Calculated properties

an interfacial S-vacancy–NH complex at the a-Al$_2$O$_3$/1L-MoS$_2$ interface (1.5 Å from interface 1 in monolayer MoS$_2$) was studied in HISS (remark: one site in one model; not checked against measurements), where its binding energy (positive if bound) relative to a free NH radical (charge 0 before and after) equals 6.20 eV, its binding energy (positive if bound) relative to a free NH radical (Fermi level at mid-gap of monolayer MoS2) equals 6.20 eV and its binding energy (positive if bound) relative to a free NH radical (Fermi level at the CBM of monolayer MoS2) equals 5.02 eV.
Within HISS, the oxygen vacancy with added NH near the interface of monoclinic HfO$_2$(001) on amorphous SiO$_2$ (6.2 Å deep in a-SiO$_2$, measured from interface 1) (remark: one site in one model; includes a wider rearrangement of the stack; not checked against measurements) is found to have a binding energy (positive if bound) relative to a free NH radical (Fermi level at the VBM of monoclinic HfO2) of -1.55 eV and a binding energy (positive if bound) relative to a free NH radical (Fermi level at mid-gap of monoclinic HfO2) of 3.71 eV.
a Se vacancy with added NH near the interface of amorphous HfO2 on monolayer WSe2 (1.6 Å into the monolayer WSe2 from interface 1) was studied in HSE06+D3(BJ) (remark: one site in one model; the passivant doesn't stay bonded at the defect; not checked against measurements), where its binding energy (positive if bound) relative to a free NH radical (charge -2 before and after) equals 6.08 eV and its binding energy (positive if bound) relative to a free NH radical (Fermi level at the CBM of monolayer WSe2) equals 6.08 eV.